First-principles data

## CrMnAl2 (P4mm), (110) surface, 8.2 Å film
PBEsol results
density of states within about 0.2 eV of the Fermi energy: 0.540 states/eV per atom

## CdZnSeTe (I212121), Bi substituting for Se (site 2 of 2), 1 in 8
mBEEF results
remark: doubtful
total spin magnetic moment of the cell: 0.333 Bohr magnetons
maximum spin magnetic moment on a single atom: 0.088 Bohr magnetons

## As1 Fe4 Nb2 P3 Zr2 (Pm)
PET-OMat-S (machine-learned potential) results
enthalpy of formation: -0.88 eV/atom

## lanthanum diiodide (Cm), neutral vacant La site (Va_La), periodic cell with 36 atoms
HSE06+D3(BJ) results
density of states within about 0.4 eV of the Fermi energy: 0.587 states/eV per atom